DFT results

A sheet of ReSSe was studied in DFT (PBEsol), where its DOS near EF (about ±0.2 eV) equals 0.529 states/eV per atom.
Within DFT (PBEsol), molybdenum (Mo) [Im-3m] is found to have a DOS near EF (about ±0.2 eV) of 0.615 states/eV per atom, a Fermi-surface average of vF of 8.062 10⁵ m/s and a melting temperature of 2746 K. Measurements on it find a melting point of 2625 °C (approximate).
Within DFT-LDA, In4ISe2S [Cm] is found to have a DOS near EF (about ±0.2 eV) of 0.440 states/eV per atom.
MoPF [P-6m2] was studied in rVV10, where its DOS near EF (about ±0.2 eV) equals 0.799 states/eV per atom, its near-EF spin polarization equals 37.65 % and its maximum local spin moment equals 0.471 Bohr magnetons.
Ni4AgCuSn2 [R-3m] (+1.5% strain applied along the [0001] axis) was studied in AM05, where its DOS near EF (about ±0.2 eV) equals 0.524 states/eV per atom.
SbRuFe2O6 [R3] was studied in r2SCAN meta-GGA (remark: doubtful), where its DOS near EF (about ±0.2 eV) equals 0.372 states/eV per atom, its near-EF spin polarization equals -84.44 % and its maximum local spin moment equals 3.708 Bohr magnetons.
Within LAK, HfZrN2 [P-6m2] is found to have a DOS near EF (about ±0.2 eV) of 0.253 states/eV per atom and a Fermi-surface average of vF of 5.848 10⁵ m/s.
Within DFT-LDA, MgMnAs2 [R3m] (with the lattice vectors of MgIrAs2) is found to have a DOS near EF (about ±0.2 eV) of 0.562 states/eV per atom, a Fermi-surface average of vF of 3.582 10⁵ m/s, a near-EF spin polarization of 6.83 % and a maximum local spin moment of 2.535 Bohr magnetons.
white tin (tin) (-1.5% isotropic strain within the (001) plane) was studied in DFT (PBE), where its DOS near EF (about ±0.2 eV) equals 0.488 states/eV per atom, its Fermi-surface average of vF equals 12.30 10⁵ m/s, its total energy per atom referenced to zero strain equals 3.677 meV/atom and its average in-plane stress (σxx + σyy)/2 (tensile > 0) equals -1.611 GPa.
Within DFT (PBEsol), SnSi3CGe3 [Pm] (+3% biaxial strain in the (001) plane, other dimensions held) is found to have a DOS near EF (about ±0.2 eV) of 0.159 states/eV per atom, a total energy per atom referenced to zero strain of 18.43 meV/atom and an average in-plane stress (σxx + σyy)/2 (tensile > 0) of 4.784 GPa.
Within DFT (PBE), LaNi3Pb2 [P6/mmm] (pressurized to 1.5 GPa) is found to have a DOS near EF (about ±0.2 eV) of 1.114 states/eV per atom.
Within vdW-DF-cx, PtSTe [P3m1] (pressurized to 1.5 GPa) is found to have a DOS near EF (about ±0.2 eV) of 0.284 states/eV per atom and a Fermi-surface average of vF of 4.904 10⁵ m/s.